Computed values

purple plague (Al$_2$Au), neutral missing aluminum atom, 24-atom cell; r2SCAN meta-GGA; DOS within ~0.4 eV of E$_F$: 0.334 states/eV per atom
TiHfC$_2$ [R$\bar{3}$m], neutral missing titanium atom, 28-atom cell; GGA-PBEsol; DOS within ~0.4 eV of E$_F$: 0.279 states/eV per atom
RhThSi$_3$ [I4mm], neutral silicon antisite on the rhodium site, 25-atom cell; r2SCAN meta-GGA; DOS within ~0.4 eV of E$_F$: 0.428 states/eV per atom
CuS2 [Pa-3]; GGA-PBEsol; DOS within ~0.4 eV of E$_F$: 0.489 states/eV per atom
Nb$_5$HfN$_6$ [P$\bar{6}$m2], nitrogen-site oxygen (site 3 of 3), 5.56% O; GGA-PBEsol; DOS within ~0.4 eV of E$_F$: 0.250 states/eV per atom
AlTi$_3$C$_2$ MAX phase; PW91; DOS within ~0.4 eV of E$_F$: 0.325 states/eV per atom
GaB5P3As3 [P3m1]; DFT-LDA; DOS within ~0.4 eV of E$_F$: 0.137 states/eV per atom
Ta$_5$Ge$_3$ [Fmmm], neutral missing tantalum atom (4-fold site), 32-atom cell; AM05; DOS within ~0.4 eV of E$_F$: 0.384 states/eV per atom
Ti2CuAl [P4/mmm], neutral B interstitial, 32-atom cell; GGA-PBEsol; DOS within ~0.4 eV of E$_F$: 0.964 states/eV per atom; near-E$_F$ spin polarization: -3.72 %; net spin magnetisation per cell: 4.397 μ_B; maximum local spin moment: 0.335 μ_B
NiCo$_3$Si$_8$ [Pm$\bar{3}$m], neutral missing silicon atom, 24-atom cell; DFT-LDA; DOS within ~0.4 eV of E$_F$: 0.382 states/eV per atom
ReMo$_3$Se$_8$ [Pmm2]; vdW-DF-cx; DOS within ~0.4 eV of E$_F$: 0.227 states/eV per atom
breithauptite (NiSb), (11$\bar{2}$0) slab, 5.9 Å film; GGA-PBEsol; DOS within ~0.4 eV of E$_F$: 0.676 states/eV per atom
ThCu2H2 [P6/mmm], neutral H vacancy, 30-atom cell; r2SCAN+SOC; DOS within ~0.4 eV of E$_F$: 0.455 states/eV per atom
FePt4Ni3 [P-4m2]; WC; DOS within ~0.4 eV of E$_F$: 1.108 states/eV per atom; near-E$_F$ spin polarization: -28.92 %; maximum local spin moment: 3.039 μ_B
TiZrN$_2$ [R$\bar{3}$m]; GGA-PBEsol; DOS within ~0.4 eV of E$_F$: 0.408 states/eV per atom
HfTiGe2Si2 [F222], Ta substituting for Ti, 1 in 6; r2SCAN meta-GGA; DOS within ~0.4 eV of E$_F$: 0.301 states/eV per atom